{"compound": "TlThF5", "space_group": "P21/c", "method": "r²SCAN shifted to the HSE06 gap", "direct optical absorption onset E_onset at 1 μm⁻¹ [eV]": 5.91, "calculated blueshift of the absorption onset from the bandgap [eV]": 0.03, "direct optical absorption onset E_onset at 10 μm⁻¹ [eV]": 5.92, "direct absorption coefficient at 589 nm [per μm]": 0.00, "ideal solar cell efficiency for a 0.5 μm thick absorber with direct absorption only [%]": 0.0}
{"compound": "monoclinic Rb2TlSbCl6", "space_group": "P2_1/c", "method": "r²SCAN+rVV10", "calculated minimum vertical gap between the valence and conduction bands [eV]": 2.40, "calculated SOC-corrected band gap [eV]": 2.00}